formula & space group & system & method & remark & result \\
\hline
Sc8RuPtPd4Zn2 & C2/m & - & r2SCAN & - & electronic DOS in a window of about ±0.4 eV centered on the Fermi energy 0.583 states/eV per atom; mixing energy relative to Sc$_4$RuPd$_2$Zn and Sc$_4$PtPd$_2$Zn in the R$\bar{3}$m structure -3.572 meV/atom \\
Ta5VSn2 & P-4m2 & - & PBEsol & - & electronic DOS in a window of about ±0.4 eV centered on the Fermi energy 1.079 states/eV per atom \\
La$_2$Rh$_3$Al & R$\bar{3}$m, rhombohedral & neutral La-on-Al antisite, calculated in a cell of 24 atoms & r2SCAN & - & electronic DOS in a window of about ±0.4 eV centered on the Fermi energy 0.499 states/eV per atom \\
ordered ScAs$_{0.25}$Sb$_{0.75}$ & Cmmm, orthorhombic & Se incorporated on the As sublattice, site fraction 1/4 & HSE12 & - & electronic DOS in a window of about ±0.4 eV centered on the Fermi energy 0.128 states/eV per atom \\
Ti$_4$IrRh & P4/mmm, tetragonal & - & HSE06 & - & electronic DOS in a window of about ±0.4 eV centered on the Fermi energy 0.344 states/eV per atom \\
hexagonal NbB$_2$ & - & Al incorporated on the B sublattice, x_Al = 6.25% & PBEsol & - & electronic DOS in a window of about ±0.4 eV centered on the Fermi energy 0.321 states/eV per atom \\
SrMgAlSn$_2$ & I$\bar{4}$m2, tetragonal & - & mTASK & - & electronic DOS in a window of about ±0.4 eV centered on the Fermi energy 0.271 states/eV per atom \\
Hf$_3$Ti$_2$W$_3$C$_4$ & P3m1, trigonal & neutral Ti-on-Hf antisite (site 3 of 3), calculated in a cell of 48 atoms & HSE06 & doubtful: the cells may differ in a second way, such as a distortion that only some of them made, so their differences needn't come from the stated change & electronic DOS in a window of about ±0.4 eV centered on the Fermi energy 0.476 states/eV per atom \\